When β-Cu2HgI4 [I-42m] (uniaxially strained by -2.4% along [110]) is calculated with LDA (remark: doubtful: the gap is so narrow that the bands may be inverted), the conduction-band effective mass is 0.09 m_0. We ran PBE on Al4NPAs2 [I-4] and found that its conduction-band effective mass is 0.21 m_0. We ran PBE on cubic AgNbO3 (with the lattice vectors of NaNbO3) and found that its conduction-band effective mass is 0.39 m_0. When ordered Mo0.75W0.25S2 [Pmm2] (biaxially strained by +1.6% in the (010) plane) is calculated with GFN1-xTB (tight binding) (remark: doubtful: it relaxed to a cell whose proportions differ from the given one's by over 8%), the conduction-band effective mass is 0.79 m_0. When ScIn2GaO6 [R3] is calculated with PBEsol, the conduction-band effective mass is 0.27 m_0. When ordered AlAs0.5Sb0.5 [R3m] is calculated with WC, the conduction-band effective mass is 0.10 m_0. When Lu2InGaO6 [P-3m1] is calculated with PBEsol, the conduction-band effective mass is 0.24 m_0. We ran PBE+U on CdMnSeTe [R3m] (+1% uniaxial strain along [0001]) (remark: not the ground state) and found that its conduction-band effective mass is 0.08 m_0. When Mg3Cd2O5 [I4/mmm] (+2.4% biaxial strain in the (100) plane, other dimensions held) is calculated with PBE, the conduction-band effective mass is 0.22 m_0. When RbLuAsI [R3m] (P = 4 GPa) is calculated with PBEsol, the conduction-band effective mass is 0.59 m_0. We ran PBEsol on Sr2HfTiO6 [Amm2] (sheared by +3% between the [001] and [100] axes) and found that its conduction-band effective mass is 2.22 m_0. When SnHfO2S [P4/mmm] (P = 6 GPa) is calculated with GLLB-SC, the conduction-band effective mass is 0.15 m_0.